With DFT (PBEsol), we obtain for the band of the O-H stretch of OH bonded to Hf and Si (one mode per cell) at the reacting site before the step Hf-O-H* + SiH(NMe2)3 → Hf-O-SiH(NMe2)2* + HNMe2 (earlier: HfCl4 binds at O-H and loses Cl as HCl, then H2O replaces the grafted group's Cl with OH, releasing HCl (three times)) on OH-terminated α-cristobalite SiO2(101) with 4.9 single Si-OH groups per nm² (simulation cell of 1.6 nm²) a mean length of the stretching bonds of 0.982 Å.